DFT results

According to ωB97M-V//ωB97X-D3(BJ), the gas-phase dissociation Rh(Me-amd)(cod)⁺ → Rh(cod) + Me-amd⁺ (rearranged) (Me-amd: N,N'-dimethylacetamidinato, cod: 1,5-cyclooctadiene) (remark: not checked against measurements) has a dissociation energy at 0 K of 5.58 eV.

According to ωB97M-V//ωB97X-D3(BJ), gaseous SBr2 (name: sulfur dibromide) (remark: not checked against measurements) has a vertical ionization potential of 9.26 eV, a vertical electron affinity EA_v of 0.80 eV and an adiabatic EA of 2.12 eV.

At the r2SCAN+rVV10//rev-vdW-DF2 level, the reaction Ru(EtCp)* → Ru(cyclo[C(CHCH3)CHCHCHCH])* + H* on Al-terminated RuAl(100) (remark: this method puts whole depositions too far uphill) shows a reaction energy at infinite separation of the adsorbed species of 0.91 eV.

At the DFT-LDA level, wurtzite-structure GaN with 4.17% of its cation sites occupied by Y (stress-free, one quasi-random Ga46Y2N48 cell, uniform polarization reversal through the layered hexagonal structure) (remark: not checked against measurements) shows an activation barrier for ferroelectric switching of 448.0 meV per formula unit and an energy of the polarization-reversed state with respect to the starting state, for a fixed dopant arrangement of 0.0 meV per formula unit.

At the rev-vdW-DF2 level, NH3 on the Si/Ti-terminated (0001) surface of Ti5Si3 (remark: this method missed its lab check on binding energies; the program warned about an electronic state) shows a Gibbs adsorption energy within the harmonic approximation at 200 °C and 10 Pa of -0.11 eV, a Gibbs adsorption energy within the harmonic approximation at 300 °C and 10 Pa of 0.11 eV and a Gibbs adsorption energy within the harmonic approximation at 400 °C and 10 Pa of 0.33 eV.

According to PBE0-D3(BJ)//ωB97X-D3(BJ), the reaction W(NH2)3(g) + e⁻ → W(NH2)2(g) + NH2⁻(g) (remark: not checked against measurements; a ground state's spin is unsure) has a 0 K thermochemical limit for the reaction of 3.54 eV.

According to ωB97M-V//PBE0-D3(BJ), the gas-phase reaction Ga(tBu)Cl2 → GaHCl2 + Me2C=CH2 (remark: this method missed its lab check) has a one-step enthalpy of the transition state relative to the reactants at 298 K of 196.9 kJ mol⁻¹, a Gibbs activation energy of the one-step reaction at 298 K and 1 bar of 202 kJ mol⁻¹, a Gibbs activation energy of the one-step reaction at 500 K and 1 bar of 204 kJ mol⁻¹ and a Gibbs activation energy of the one-step reaction at 700 K and 1 bar of 207 kJ mol⁻¹.

At the HSE level, B_Si–B_Si in β-Si3N4 (in its lowest form at each charge) (remark: not checked against measurements) shows a defect relaxation volume in charge state -1 at EF = E_VBM of -13.4 Å^3 and a relaxation volume for q = -1, EF at the CBM of -15.6 Å^3.

According to one-shot HSE06 on r2SCAN+rVV10 orbitals and geometries, a substrate-free Hf0.5Zr0.5O2 film with a thickness of 6 cation layers, cut parallel to the (010) plane of the polar Pca21 crystal (polar axis c, Hf and Zr in alternate planes, with 2 × (O added as a peroxide) on each face per 27 Å² cell) (remark: not checked against measurements) has a surface formation energy (mean of both faces, relative to the crystal and free O2 at 0 K) of 2.15 J/m², an E_form from bulk monoclinic P21/c and free molecular O2 at 0 K of 660.5 meV per cation, an E_rel of the parent crystal (reference: bulk monoclinic P21/c) of 66.1 meV per cation, a ΔE per O added as peroxide (from bare film + O2, ΔE < 0 favourable) of 0.264 eV and an ionisation energy change ΔIE from the bare film (bulk band-edge reference, two-face average) of 1.68 eV.

According to PBEsol on rescaled r2SCAN geometries, an unsupported 1.14-nm-thick nanosheet with (112) faces, made of Al3Ti [I4/mmm] (D022 structure, 5 atomic layers) (remark: functionals differ widely on its moments) has a largest atomic moment, m_max of 0.00 μB.

At the rev-vdW-DF2 level, the reaction Al(CH3)2* → Al(CH3)* + CH3* on Ru(10-15) (remark: this method missed its lab check) shows an activation energy (Ea) relative to the adsorbed reactant state of 0.02 eV.

According to ωB97M-V//PBE0-D3(BJ), the gas-phase reaction AgCl(NH3) → AgCl + NH3 (remark: not checked against measurements) has a bond dissociation energy at 298 K (as an enthalpy) of 117.6 kJ mol⁻¹, a reaction Gibbs free energy at 298 K and 1 bar of 77 kJ mol⁻¹, a reaction Gibbs free energy at 500 K and 1 bar of 49 kJ mol⁻¹ and a reaction Gibbs free energy at 700 K and 1 bar of 21 kJ mol⁻¹.